Computed values

P-3m1 Sc2C(0001) on F-43m InP(110) by r2SCAN+rVV10 → shortest interatomic distance across the interface 2.58 Å, dipole potential step across the interface -0.35 eV
P4/mbm Hf3Ge2(100) on Cmc21 Mg2PN3(100) by r2SCAN+rVV10 → shortest interatomic distance across the interface 2.04 Å, dipole potential step across the interface 1.25 eV
Cu2SnTe3(121) (Imm2) grown on Mg2SiO4(100) (Pnma) by r2SCAN+rVV10 → shortest interatomic distance across the interface 2.29 Å, dipole potential step across the interface 1.43 eV
Ta2Te3(20-1) (C2/m) grown on Ba3As14(010) (P21/c) by r2SCAN+rVV10 → shortest interatomic distance across the interface 2.75 Å, dipole potential step across the interface 0.45 eV
P6/mmm SrPd5(10-10) on I-42m Cu2ZnGeSe4(001) by r2SCAN+rVV10 → shortest interatomic distance across the interface 2.47 Å, dipole potential step across the interface 0.74 eV
BaMoO3(100) (Pm-3m) grown on Li3NbO4(100) (I-43m) by r2SCAN+rVV10 → shortest interatomic distance across the interface 2.04 Å, dipole potential step across the interface -0.08 eV
ZrN(100) (Fm-3m) grown on TlSbTe2(10-14) (R-3m) by r2SCAN+rVV10 → shortest interatomic distance across the interface 2.96 Å, dipole potential step across the interface -1.98 eV
Cmcm HfSi2(010) on I-42d MgGeAs2(001) by r2SCAN+rVV10 → shortest interatomic distance across the interface 2.34 Å
P42/n Zr3Si(110) on Ia-3 Gd2O3(110) by r2SCAN+rVV10 → shortest interatomic distance across the interface 2.04 Å, dipole potential step across the interface 1.58 eV
YSi2(001) (I41/amd) grown on CdS(110) (F-43m) by r2SCAN+rVV10 → shortest interatomic distance across the interface 2.54 Å, dipole potential step across the interface -0.19 eV
SiTe2(10-10) (P-3m1) grown on Cu2CdGeTe4(110) (I-42m) by r2SCAN+rVV10 → shortest interatomic distance across the interface 2.50 Å, dipole potential step across the interface -0.42 eV
WTe2(001) (Pmn21) grown on CuGaS2(101) (I-42d) by r2SCAN+rVV10 → shortest interatomic distance across the interface 2.59 Å, dipole potential step across the interface -0.51 eV
Sb(0001) (R-3m) grown on Cu2CdSiTe4(110) (I-42m) by r2SCAN+rVV10 → shortest interatomic distance across the interface 2.55 Å, dipole potential step across the interface -0.30 eV
Immm Nb3B4(011) on R-3m CdCN2(01-12) by r2SCAN+rVV10 → shortest interatomic distance across the interface 2.17 Å, dipole potential step across the interface 0.46 eV
YB6(110) (Pm-3m) grown on Sr2In2O5(100) (Ima2) by r2SCAN+rVV10 → shortest interatomic distance across the interface 1.35 Å
ScPt3(111) (Pm-3m) grown on YOF(0001) (R-3m) by r2SCAN+rVV10 → shortest interatomic distance across the interface 2.07 Å, dipole potential step across the interface 1.10 eV